First-principles data

compound; symmetry; system; theory; IE (semilocal DFT) [eV]; electron affinity χ from a semilocal functional [eV]; conduction-band margin for HER at pH 7 without a hybrid functional [eV]; band-edge overpotential available for oxygen evolution at pH 7 from non-hybrid DFT [eV]; lesser of the H₂ and O₂ evolution margins in neutral water without hybrid-functional correction [eV]
Cu5O2(AsO4)2(110); P-1; against: water; r²SCAN; 6.25; 5.49; -1.46; 0.99; -1.46